DFT results

Compound & Case & Theory & Remark & Quadrupole interaction constant C_Q of the ⁷¹Ga nucleus [MHz] & η (EFG) \\
\hline
amorphous InGaZnO_x (In/Ga/Zn molar ratio 1/1/2) & Ga atom (neighbours O at 1.77, 1.83, 1.86 and 2.06 Å; nearest metal Ga at 2.74 Å; 3.21 Å from the defect) at an O vacancy (charge +2; the missing O was bonded to 2 Ga and 1 Zn; nearest metals Zn at 1.9 Å, Ga at 2.2 Å, Zn at 2.5 Å, Zn at 2.6 Å and Ga at 2.9 Å) & LAK on r2SCAN geometries & such values missed their lab check; a learned potential made the glass; includes a lasting rearrangement of the glass & 36.8 & 0.72 \\
amorphous InGaZnO$_4$ generated with a cooling rate of 3 K/ps & Ga atom (neighbours O at 1.81, 1.83 and 1.89 Å; H at 1.67 Å; nearest metal Zn at 3.01 Å; 1.67 Å from the defect) at an O vacancy holding two H (charge +2; as one H on metal and a hydroxyl; the missing O was bonded to 2 In and 1 Ga; nearest metals Ga at 1.9 Å, In at 2.0 Å, In at 2.3 Å, Ga at 3.3 Å and Zn at 3.6 Å) & HSE06 on r2SCAN geometries & such values missed their lab check; a learned potential made the glass & -14.6 & 0.71 \\